## tetragonal MoRu$_{2}$Co [No. 123]
r2SCAN results
mean density of states in a window of roughly ±0.4 eV centred on E$_{F}$: 0.818 states/eV per atom

## monoclinic TiNbAl$_{6}$ [No. 12]
r2SCAN results
mean density of states in a window of roughly ±0.4 eV centred on E$_{F}$: 0.297 states/eV per atom

## orthorhombic TaTi$_{3}$Si$_{4}$ [No. 47]
vdW-DF-C09 results
mean density of states in a window of roughly ±0.4 eV centred on E$_{F}$: 0.600 states/eV per atom

## trigonal Hf$_{2}$ZrCN$_{2}$ [No. 156], neutral Vac$_\text{Zr}$, 24-atom supercell
PBEsol results
mean density of states in a window of roughly ±0.4 eV centred on E$_{F}$: 0.159 states/eV per atom

## Si2CGe [P3m1], neutral Ge vacancy, 36-atom cell
r2SCAN results
mean density of states in a window of roughly ±0.4 eV centred on E$_{F}$: 0.154 states/eV per atom

## HfZrS2Te2 [P3m1]
PBE+D3(BJ) results
mean density of states in a window of roughly ±0.4 eV centred on E$_{F}$: 0.214 states/eV per atom

## Li3TlSe3 [Pm-3m]
PBE results
remark: doubtful
mean density of states in a window of roughly ±0.4 eV centred on E$_{F}$: 0.253 states/eV per atom

## WMoP3As [Cm, #8], point defect Se_As, 16.7% Se
PBE results
mean density of states in a window of roughly ±0.4 eV centred on E$_{F}$: 0.383 states/eV per atom

## tetragonal FePdNi$_{2}$ [No. 123], neutral Ni$_\text{Pd}$, 32-atom supercell
r2SCAN results
mean density of states in a window of roughly ±0.4 eV centred on E$_{F}$: 0.662 states/eV per atom
spin polarization near E$_{F}$: -60.17 %
net spin magnetisation per cell: 41.05 Bohr magnetons
largest single-site spin moment (m$_{max}$): 3.320 Bohr magnetons

## rhombohedral Pt$_{3}$CuAl$_{4}$ [No. 146]
PBE results
remark: doubtful
mean density of states in a window of roughly ±0.4 eV centred on E$_{F}$: 0.220 states/eV per atom

## AuSb2 [Pa-3], Ag substituting for Au, 1 in 8
LDA results
mean density of states in a window of roughly ±0.4 eV centred on E$_{F}$: 0.400 states/eV per atom

## trigonal CoPt$_{3}$Cu$_{2}$ [No. 156], Ir$_\text{Pt}$ (next to 3 Co and 9 Pt), 8.33% Ir-doped
PBE results
mean density of states in a window of roughly ±0.4 eV centred on E$_{F}$: 0.761 states/eV per atom
spin polarization near E$_{F}$: -28.04 %
net spin magnetisation per cell: 8.773 Bohr magnetons
largest single-site spin moment (m$_{max}$): 1.917 Bohr magnetons

## hexagonal Mg$_{2}$AlB$_{6}$ [No. 191], neutral N$_\text{i}$, 36-atom supercell
PBEsol results
mean density of states in a window of roughly ±0.4 eV centred on E$_{F}$: 0.145 states/eV per atom

## hexagonal Mg$_{2}$Sn [No. 189], neutral Vac$_\text{Mg}$ (next to 8 Mg and 4 Sn), 36-atom supercell
LDA results
mean density of states in a window of roughly ±0.4 eV centred on E$_{F}$: 0.422 states/eV per atom

## cubic PdSe$_{2}$, As$_\text{Se}$, 1 out of 16
PBEsol results
mean density of states in a window of roughly ±0.4 eV centred on E$_{F}$: 0.551 states/eV per atom

## monoclinic V$_{2}$W$_{2}$S$_{7}$Se [No. 6]
optB88-vdW results
remark: doubtful
mean density of states in a window of roughly ±0.4 eV centred on E$_{F}$: 0.477 states/eV per atom